When one NH3 molecule on unsupported monolayer h-BN containing a four-vacancy cluster (one N site and its three first neighbors) with substitutional O at its 6 edge sites is calculated with transition-state theory on rev-vdW-DF2 on r2SCAN+rVV10 geometries (remark: not checked against measurements; rough, by a factor of ten or more; no tunnelling), the log10 of the rate of crossing the barrier through the sheet in s⁻¹ (per opening, from the gas at 1 bar, 25 °C) is -15.3 and the log10 of the rate of crossing the barrier through the sheet in s⁻¹ (per opening, from the gas at 1 bar, 400 °C) is -4.2.